rock-salt strontium monosulfide (Fm-3m, No. 225), at 8 GPa; PBEsol on HSE06 bands with spin–orbit coupling; electron mobility at 300 K (mean over directions): 91.92 cm²/(V s); hole mobility at 300 K (mean over directions): 38.04 cm²/(V s)
YTlS₂ (R-3m, No. 166); PET-OMAD-S (machine-learned potential); elastic constant C44: 28.25 GPa; Poisson's ratio (Hill average): 0.267; longitudinal speed of sound in a polycrystal: 3.830 km/s; transverse speed of sound in a polycrystal: 2.160 km/s; elastic Debye temperature: 244.6 K
InBP₂ (R3m, No. 160); DFT-PBEsol; bulk modulus: 86 GPa
cadmoselite (cadmium(II) selenide), -1% biaxial strain in the (0001) plane; DFT-PBEsol; mean electron effective mass: 0.05 electron masses [measured: unstrained CdSe (P63mc): electron mass = 0.13 m_e (mean value)]
hcp lanthanum metal (P6₃/mmc, No. 194), -2.25% biaxial strain in the (10-10) plane, other dimensions held; DFT-PBEsol (remark: doubtful); mean Fermi velocity: 3.544 10⁵ m/s
BaHgO₂ (R-3m, No. 166), -1% biaxial strain in the (0001) plane; DFT-PBEsol; elastic constant C33: 149.8 GPa; elastic constant C44: 4.72 GPa; energy relative to the unstrained cell: 1.100 meV/atom; mean in-plane stress, positive in tension: -0.672 GPa; Poisson's ratio (Hill average): 0.402; longitudinal speed of sound in a polycrystal: 3.243 km/s
ZrV₂B₆ (R-3m, No. 166); DFT-r2SCAN (remark: doubtful: it includes the strain energy of another functional's geometry); formation energy: -0.76 eV per atom
palladium (Fm-3m, No. 225), +2.4% uniaxial strain along [001]; DFT-r2SCAN; resistivity times mean free path, ρλ (in the basal plane): 4.352 10⁻¹⁶ Ω m²; resistivity times mean free path, ρλ (along c): 4.291 10⁻¹⁶ Ω m²; energy relative to the unstrained cell: 1.808 meV/atom; uniaxial stress, positive in tension: 1.754 GPa
NbWRhAl (P4mm); DFT-PBEsol; resistivity times mean free path, ρλ (in the basal plane): 9.069 10⁻¹⁶ Ω m²; resistivity times mean free path, ρλ (along c): 17.43 10⁻¹⁶ Ω m²
WC-type molybdenum monocarbide, -0.75% uniaxial strain along [11-20]; DFT-PBEsol; electron-phonon coupling constant λ: 0.173; electrons' mean free path at 300 K: 23.55 nm [measured: unstrained MoC (phase not stated): electron–phonon coupling constant = 0.67]
half-Heusler lithium zinc phosphide, at 8 GPa; PBEsol+D3(BJ); computed smallest direct gap: 2.337 eV
TiWPtCu (P4mm); PET-OMAD-S (machine-learned potential) (remark: doubtful: the cell is unstable against strain in DFT); bulk modulus: 212 GPa